InGaPSb [P3m1], Te substituting for Sb, 1 in 9 | MACE-MPA-0 (machine-learned potential) | substitutional energy -0.2 eV
VNiSi [P3m1], tin incorporated on the silicon sublattice (next to 4 Ni and 6 V), on 1 of 12 sublattice sites | GGA-PBEsol | substitutional energy 1.3 eV
MgPt$_8$ [I4/mmm], silver incorporated on the platinum sublattice (next to 1 Mg and 11 Pt), on 1 of 24 sublattice sites | GGA-PBEsol | substitutional energy 0.5 eV
Cs$_3$MgH$_5$ [I4/mcm], antimony incorporated on the magnesium sublattice, on 1 of 4 sublattice sites | vdW-DF2 (remark: doubtful: it includes the strain energy of another functional's geometry) | substitutional energy 3.4 eV